First-principles data

Q: What does r²SCAN ΔSCF on r²SCAN+rVV10 geometries give for a surface Ru atom (bonded to H, O and 9 Ru; 1.1 Å below the adsorbate-free surface's top heavy atom; one of 2 alike) beside reacted SiH3(NEt2) (split into C4H11NSi (on O and Ru) and 2 × H (on Ru)) on Ru(0001) slab with an ordered (2×2) overlayer of O adatoms in threefold hcp positions (¼ monolayer) (θ = 0.99 nm⁻²) (remark: its lab check passed, but had no case like this; other products may be lower)?
A: The core-level Ru 3d5/2 binding energy (from the Fermi level, calibrated to one measured line) is 279.94 eV, the core-level Ru 3d5/2 binding-energy shift (relative to the substrate's own line) is -0.05 eV, the initial-state part of the Ru 3d5/2 shift (relative to the substrate's own line) is 0.05 eV and the final-state (screening) part of the Ru 3d5/2 shift (relative to the substrate's own line) is -0.10 eV.